1. CsYbI3 (Pnma), (001) surface plane, film thickness 4.2 Å: HSEsol (remark: 4f levels left out) ionization potential (IP) 6.4 eV
2. SrTlO2Br (P21/m), (010) surface, 6.5 Å film: TASK ionization potential (IP) 5.5 eV
3. Rb2KAt3 (P-3m1), (11-20) surface, 5.2 Å film: BEEF-vdW ionization potential (IP) 5.5 eV
4. YCuO3 (Pbcm), (010) surface plane, film thickness 6.1 Å: r²SCAN ionization potential (IP) 5.6 eV
5. AgHg2AlSe4 (I-42m), (100) surface plane, film thickness 9.0 Å: rMS-RPBEl ionization potential (IP) 5.8 eV
6. Hg2ZnTe3 (P3m1), (11-20) surface, 4.5 Å film: HSE12s ionization potential (IP) 5.7 eV
7. CdHgTe2 (Pnma), (001) surface, 18.0 Å film: HSE12s ionization potential (IP) 5.3 eV
8. CrPS3Te, zinc dopant on a chromium site in a sheet, 1 out of 6: r²SCAN ionization potential (IP) 6.0 eV
9. SrHF (strontium hydride fluoride) (P4/nmm), (100) surface plane, film thickness 14.3 Å: PBEsol+D3 ionization potential (IP) 3.9 eV
10. MgPb3S3Se (Cm), (010) surface plane, film thickness 10.2 Å: HSE06 ionization potential (IP) 5.0 eV
11. HfZr3Se8 (R-3m), freestanding sheet, number of layers: 3: r2SCAN+D3(BJ) ionization potential (IP) 5.9 eV
12. Cs2CaCdI6, (10-10)-oriented film, ~7 Å thick: HSE06 ionization potential (IP) 6.1 eV
13. ZrSnS2Se2 (Pmn21), freestanding sheet, number of layers: 3: HSE06+D3(BJ) ionization potential (IP) 6.6 eV
14. KCrS2 (potassium chromium disulfide) (P-3m1), (10-10) surface plane, film thickness 9.3 Å: PBEsol ionization potential (IP) 3.8 eV
15. ZrTiAs2Te2 (Imm2), (100) surface, 3.6 Å film: r²SCAN ionization potential (IP) 4.6 eV
16. Li4BaBi2 (R-3m), (11-20) surface plane, film thickness 12.1 Å: r²SCAN ionization potential (IP) 3.8 eV